MACE-MPA-0 (machine-learned potential) run on Ba₄CoAu [C2/m] finished: lowest optical phonon at the zone centre (negative if imaginary) = 33.67 cm⁻¹
MACE-MPA-0 (machine-learned potential) run on Ag₄IrPtNi₂Al₈ [Fmm2] finished: lowest optical phonon at the zone centre (negative if imaginary) = 22.25 cm⁻¹